## Ta-Nb compound TaNb (Pm-3m, No. 221)
PBEsol results
atomic volume: 17.6 Å³ per atom

## TeSe (P4/mmm), -2.25% uniaxial strain along [110]
PBEsol results
atomic volume: 26.0 Å³ per atom